Computed values

We ran harmonic transition-state theory on rev-vdW-DF2 on AlH₃Cl* dissociation to AlH₂Cl* + H* at the (110) surface of molybdenum (remark: this method missed its lab check on barriers; the program warned about an electronic state; the barrier may be too low, as DFT didn't follow the whole path) and found that its log10 of the backward rate constant in s⁻¹ (300 °C, per site at unit coverages) is 4.5.